First-principles data

## β-Ga2O3 (C2/m) with Ti on 1.67% of the Ga sites (6.3×10²⁰ cm⁻³), periodic array of neutral dopants, site beside 6 O, at the undoped r2SCAN lattice, no spin-orbit coupling
r²SCAN results
remark: not checked against measurements; dopant states pin the Fermi level, so the carrier count is an estimate
mean energy of the lowest majority-spin Ti d level in the conduction band above the valence band edge: 3.32 eV
low-energy edge of the first majority-spin titanium d level in the conduction band, referenced to the valence band top: 3.32 eV
upper edge of the lowest majority-spin Ti d band in the conduction band, above the VBM: 3.33 eV
fractional occupation of the lowest-energy majority-spin Ti d level in the CB: 89 %
titanium share of the lowest majority-spin Ti d band in the conduction band: 88 %